Computed values

Compound	Symmetry	Functional	Result
Sn3O2(TeO3)	Cmc2_1	r²SCAN+rVV10	density 5.54 g cm⁻³; ΔE vs. competing phases 422 meV per atom; cohesive energy (E_coh) 4.25 eV/atom
RuWO4N	Pccn	r²SCAN+rVV10	density 7.94 g cm⁻³; cohesive energy (E_coh) 6.09 eV/atom
ZrTi3CrMn3Fe4	Cm	PBEsol+DMFT at 600 K with a fixed double counting, paramagnetic	DMFT gap in the paramagnetic phase 0.0 eV; DMFT quasiparticle mass enhancement m*/m_b 2.17; linear specific-heat coefficient γ (DMFT, per f.u.) 129.2 mJ/(mol K²); maximum DMFT instantaneous local moment √⟨m_z²⟩ 2.51 μ_B; DMFT long-time local moment along one axis in the paramagnetic state, maximum over sites 1.49 μ_B
BiScSe3	Fddd	r²SCAN+rVV10	average volume per atom 27.1 Å^3/atom